| compound | symmetry | functional | electrons per atom (filled shells, K 3p) | band centre from the valence band top (filled shells, K 3p) [eV] | electrons per atom (filled shells, Te 5s) | band centre from the valence band top (filled shells, Te 5s) [eV] | electrons per atom (filled shells, Te 5p) | band centre from the valence band top (filled shells, Te 5p) [eV] |
|---|---|---|---|---|---|---|---|---|
| FrKTe5 | Cm | r²SCAN+rVV10 | 6.0 | -14.61 | 1.9 | -11.00 | 4.3 | -2.49 |